Computed values

Hf(O2)(SO4) (Pnma); r²SCAN shifted to the HSE06 gap; refractive index at 589 nm (along a): 1.70; refractive index at 589 nm (along b): 1.70; refractive index at 589 nm (along c): 1.69
La2CoGeO6 (P21/c); r²SCAN+U shifted to the HSE06 gap; refractive index at 589 nm (perpendicular to the ab plane): 2.10; refractive index at 589 nm (at 3° from b): 2.11; refractive index at 589 nm (at 4° from a): 2.13
SrLaNpO6 (P-31c); r²SCAN shifted to the HSE06 gap with spin–orbit coupling; refractive index at 589 nm (across c): 2.17; refractive index at 589 nm (along c): 2.07
iron(II,III) oxide (Imma); r²SCAN+U shifted to the HSE06 gap; refractive index at 589 nm (along a): 2.28; refractive index at 589 nm (along b): 2.46; refractive index at 589 nm (along c): 2.28 [measured: Fe3O4 (Fd-3m): refractive index 2.42 (at 589 nm, 298 K); Fe3O4 (magnetite, Fd-3m): refractive index 2.42 (visible)]
LiAgIrF6 (C2/c); r²SCAN shifted to the HSE06 gap; refractive index at 589 nm (at 26° from c): 1.61; refractive index at 589 nm (at 26° from a): 1.72; refractive index at 589 nm (along b): 1.76
Cs7Cd3Br13 (I4/mcm); r²SCAN+rVV10 shifted to the HSE06 gap; refractive index at 589 nm (across c): 1.79; refractive index at 589 nm (along c): 1.81
LiTlCoF6 (P42nm); r²SCAN+U shifted to the HSE06 gap; refractive index at 589 nm (across c): 1.62; refractive index at 589 nm (along c): 1.68
SrHfVO5 (C2/c); r²SCAN+U shifted to the HSE06 gap; refractive index at 589 nm (at 7° from a): 1.95; refractive index at 589 nm (nearly perpendicular to the ab plane): 1.99; refractive index at 589 nm (along b): 2.03
GdCuOS (P4/nmm); r²SCAN shifted to the HSE06 gap; refractive index at 589 nm (across c): 2.71; refractive index at 589 nm (along c): 2.58
Li3Mn2CrO6 (C2/m); r²SCAN+U shifted to the HSE06 gap; refractive index at 589 nm (at 20° from c): 1.98; refractive index at 589 nm (along b): 2.11; refractive index at 589 nm (at 35° from a): 2.33
CsBiZn2Br8 (R-3); r²SCAN shifted to the HSE06 gap with spin–orbit coupling; refractive index at 589 nm (across c): 2.19; refractive index at 589 nm (along c): 2.21
PbNiCo3O8 (C2/m); r²SCAN+U shifted to the HSE06 gap; refractive index at 589 nm (nearly perpendicular to the ac plane): 3.00; refractive index at 589 nm (at 10° from c): 3.12; refractive index at 589 nm (nearly perpendicular to the bc plane): 4.08
Bi2Ga2Cr2O9 (Pbam); r²SCAN+U shifted to the HSE06 gap; refractive index at 589 nm (along a): 2.15; refractive index at 589 nm (along b): 2.15; refractive index at 589 nm (along c): 2.14
Mg2ZnO3 (P-3m1); r²SCAN shifted to the HSE06 gap; refractive index at 589 nm (across c): 1.81; refractive index at 589 nm (along c): 1.82
Mg2VO3(PO4) (Cm); r²SCAN shifted to the HSE06 gap; refractive index at 589 nm (along a): 1.85; refractive index at 589 nm (along b): 1.89; refractive index at 589 nm (perpendicular to the ab plane): 1.91
CsPuCl5 (C2/c); r²SCAN+rVV10 shifted to the HSE06 gap; refractive index at 589 nm (at 21° from c): 1.82; refractive index at 589 nm (at 48° from a): 1.84; refractive index at 589 nm (along b): 1.92
CrV(P2O7)2 (P1); r²SCAN+U shifted to the HSE06 gap; refractive index at 589 nm (at 51° from c): 2.30; refractive index at 589 nm (at 33° from a): 2.37; refractive index at 589 nm (at 40° from c): 2.68
Ag2PS3 (P212121); r²SCAN shifted to the HSE06 gap; refractive index at 589 nm (along a): 2.77; refractive index at 589 nm (along b): 2.81; refractive index at 589 nm (along c): 2.65
C12H14O16Zn3 (P-1); r²SCAN+rVV10 shifted to the HSE06 gap; refractive index at 589 nm (at 39° from a): 1.55; refractive index at 589 nm (at 41° from c): 1.64; refractive index at 589 nm (at 40° from b): 1.71
Sr2Ca2Bi2S (I4/mmm); r²SCAN shifted to the HSE06 gap with spin–orbit coupling; refractive index at 589 nm (across c): 3.54; refractive index at 589 nm (along c): 3.70
Ca2AcCuS4 (Cmcm); r²SCAN shifted to the HSE06 gap; refractive index at 589 nm (along a): 2.53; refractive index at 589 nm (along b): 2.50; refractive index at 589 nm (along c): 2.41
NaNd4N2I7 (Pna21); r²SCAN+rVV10 shifted to the HSE06 gap; refractive index at 589 nm (along a): 2.25; refractive index at 589 nm (along b): 2.32; refractive index at 589 nm (along c): 2.34
C6H8ClCuN2 (C2/c); r²SCAN+rVV10 shifted to the HSE06 gap; refractive index at 589 nm (nearly perpendicular to the bc plane): 1.79; refractive index at 589 nm (along b): 1.96; refractive index at 589 nm (at 5° from c): 2.51
Rb2Cu2ThTe4 (C2/m); r²SCAN+rVV10 shifted to the HSE06 gap; refractive index at 589 nm (nearly perpendicular to the ab plane): 2.80; refractive index at 589 nm (along b): 3.23; refractive index at 589 nm (at 5° from a): 3.38